Calculated properties

Crystal & Symmetry & Case & Functional & Result & expt. \\
\hline
Na3 Te4 V1 & P$\bar{4}$3m & at the lattice parameters of Ag$_3$VTe$_4$ & TASK & calculated direct gap E$_g$,dir 1.463 eV & - \\
Cd2 Hg1 Te5 Zn2 & I$\bar{4}$m2 & - & DFT (r2SCAN) & calculated direct gap E$_g$,dir 0.918 eV & - \\
O3 S1 Zn4 & I$\bar{4}$2m & - & DFT-PBEsol & calculated direct gap E$_g$,dir 0.769 eV & - \\
Mg1 S6 Zn5 & C222 & - & PBEsol+D3 & calculated direct gap E$_g$,dir 2.234 eV & - \\
Cd2 Ge2 O7 Zn1 & P$\bar{4}$2$_1$m & - & hybrid DFT (HSE06) & calculated direct gap E$_g$,dir 3.075 eV & - \\
MgAgCl3 & R-3 & - & MGGAC & calculated direct gap E$_g$,dir 4.053 eV & - \\
Be1 Hg1 S3 Se1 Zn2 & Cm & - & r2SCAN+rVV10 & calculated direct gap E$_g$,dir 1.528 eV & - \\
tetragonal zinc phosphide & - & - & evGW0@r2SCAN & calculated direct gap E$_g$,dir 1.062 eV & band gap 1.5 eV (tetragonal, direct) \\
Be1 Mg3 N2 O1 & P4/mmm & - & HISS & calculated direct gap E$_g$,dir 3.370 eV; G$_{VRH}$ 78.59 GPa; modulus of elasticity (Hill average) 199.3 GPa; stiffness matrix element C11 316.8 GPa; stiffness matrix element C12 22.20 GPa; stiffness matrix element C13 65.74 GPa & - \\
Ca1 O10 Sr1 Ti4 & P1 & - & WC & calculated direct gap E$_g$,dir 3.095 eV & - \\
As3 P1 S2 Te4 & Cm & - & r2SCAN+D3(BJ) & calculated direct gap E$_g$,dir 0.558 eV & - \\
BaCaMg4P4 & Cmmm & - & hybrid DFT (HSE06) & calculated direct gap E$_g$,dir 1.704 eV & - \\